Within r²SCAN+rVV10, monoclinic (P21/c) HfO2 where La and Sc occupy 3.12% and 3.12% of the cation sites and compensating vacancies occupy 1.56% of the O sites (zero stress, one Hf30LaScO63 special quasirandom structure (SQS)) (remark: not checked against measurements) is found to have a Hill average of the bulk modulus, K_H of 180 GPa and a Hill shear modulus, G_H of 98 GPa.